| Crystal | Case | Theory | Remark | Transition level above valence band of In0.5Ga0.5As (+2/0) [eV] | Transition level above valence band of In0.5Ga0.5As (0/-2) [eV] |
|---|---|---|---|---|---|
| V_Ga-H complex near the interface of Al2O3 on As-terminated In0.5Ga0.5As(001) | d = 5.4 Å into In0.5Ga0.5As, interface 1: upper As-term. In0.5Ga0.5As(001)/Al2O3 | HISS | one site in one model; includes a wider rearrangement of the stack; the same calculation in HSE06 missed its lab check | 0.31 | 0.44 |